Simulation summary

Crystal, Space group, System, Method, Remark, Highest power factor normalised by the relaxation time at 300 K [×10¹⁰ W/(m K² s)], Highest power factor normalised by the relaxation time at 600 K [×10¹⁰ W/(m K² s)], Highest power factor normalised by the relaxation time at 900 K [×10¹⁰ W/(m K² s)]
Cu2MgSnTe4, I-42m, free carriers (electrons), r2SCAN + spin-orbit coupling, "The undoped crystal's own electrons and holes change the coefficient by 10 μV/K or more up to 10¹⁹ per cm³ at 600 K and up to 10²⁰ at 900 K, and the second set's often at heavier doping and lower temperature too. Those values hang on the gap, and on giving electrons and holes the same relaxation time. r2SCAN usually makes a gap too narrow. HSE06 gives these bands a gap of 0.75 eV", 5.0, 14, 25
LiTbO2, Pnma, free carriers (electrons), DFT-HSE06, -, 8.9, 23, 42